Within RPBE, F migration along the Ti-terminated Rh(111)/TiN(111) coincidence interface (16:13 lattice match, 13.9° rotation, strains of -0.4% and -0.4% in TiN) (remark: the same calculation in r2SCAN missed its lab check; an idealized interface) is found to have a segregation energy from its most stable site in bulk Rh (negative if bound) of -2.03 eV.

GB diffusion of Te in the Σ5 (310)[001] symmetric tilt GB of fcc Rh was studied in DFT-PBEsol (remark: the same calculation in r2SCAN missed its lab check), where its segregation energy from its most stable site in bulk Rh (negative if bound) equals -1.06 eV.

Within RPBE, H diffusion along the coherent interface of Rh(111) with Ru(0001) (heterointerface cell of 1:1 surface cells at 0°, Ru lattice strained to fit by -0.6% and -0.6%) (remark: the same calculation in r2SCAN missed its lab check; an idealized interface) is found to have a segregation energy from its most stable site in bulk Rh (negative if bound) of -0.04 eV.

Li diffusion along the coincidence interface of Rh(111) with Al-terminated α-Al2O3(0001) (matched at 3:1 surface cells, rotated by 30°, Al2O3 strained by -2.2% and -2.2%) was studied in DFT-PBEsol (remark: the same calculation in r2SCAN missed its lab check; an idealized interface; the cell's two interfaces act on each other across the thin layer), where its segregation energy from its most stable site in bulk Rh (negative if bound) equals -0.80 eV.

S diffusion along the coincidence-site-lattice interface between Rh(111) and N-terminated WC-structured TaN(0001) (16:13 lattice match, 13.9° rotation, strains of 1.5% and 1.5% in TaN) was studied in DFT-PBEsol (remark: the same calculation in r2SCAN missed its lab check; an idealized interface), where its segregation energy from its most stable site in bulk Rh (negative if bound) equals -1.24 eV.